formula; space group; method; result
MgRb6Cl8; No. 225; r2SCAN+rVV10; heat of formation -2.3 eV per atom
orthorhombic divanadium carbide; -; r2SCAN; resistivity × MFP, worst axis 27.3 ×10⁻¹⁶ Ω m²
Ta4W3Fe; Pmmm; r2SCAN; "slope of ln(magnetic moment) vs. ln(volume) 4.22; bulk modulus 241 GPa"
Zn11CuLa; No. 12; r2SCAN; "magnitude of CQ(Cu) 6.02 MHz; highest Cu NQR frequency 3.03 MHz"